First-principles data

amorphous InGaZnO4 of low density (5.24 g/cm³), O atom (bonded to 2 In and 2 Ga at 1.86 to 2.33 Å), defect-free, quenched sample 1
functional: LAK on r2SCAN geometries
remark: such values missed their lab check; a learned potential made the glass
nuclear quadrupole coupling constant C_Q of ¹⁷O: -3.78 MHz